According to r²SCAN, the (001) surface of AlZr2SiTe2 (P-4m2) has an E_surf of 0.09 J/m^2.
According to r2SCAN+rVV10, the (100) surface of Ca4PrTb3Al4Te16 (P1) has an E_surf of 0.50 J/m^2.
At the r²SCAN level, ordered In0.5Ga0.5N (Pna2_1, No. 33) shows an electronic dielectric permittivity ε_el (r2SCAN meta-GGA) of 6.57.
According to DD-r2SCANH with spin-orbit coupling, defect chalcopyrite ZnGa2S4 (I-4) has a calculated band gap of 4.07 eV.
According to r²SCAN, the (001) surface plane of HfTi2Si6 (Cmcm, No. 63) has an electron work function of 4.48 eV.
At the r²SCAN level, Hf7Rh2B11 (P-3m1, No. 164) shows a net magnetic moment μ of 0.00 μ_B/atom.
According to r²SCAN, the (001) surface plane of Cr2O2(TeO3) (P-1, No. 2) has an IP of 4.05 eV.
Measurements on NaBiO3 (R-3) find a density of 6.5 g/cm³ (given as relative density). According to r²SCAN, ilmenite-type NaBiO3 has a D_calc of 6.49 g/cm^3, a formation energy with respect to competing phases of -20 meV atom⁻¹ and a cohesive energy per atom of 3.65 eV/atom.
According to r²SCAN, the (112) surface plane of Ca5Sn2 (Cccm, No. 66) has an electron work function of 3.12 eV.
At the r2SCAN+rVV10 level, Ag2HfCl6 (P-31m) shows a compression modulus of 46 GPa.
At the r2SCAN+U level, interstitial O in Ruddlesden-Popper Sr3Fe2O6 (I4/mmm) (remark: may include the filling of a band) shows a single-atom oxygen binding energy in the host of 0.27 eV.
According to r²SCAN, NaRu5Zn2Al2As (P4/nmm, No. 129) has an E_f of -0.30 eV/atom.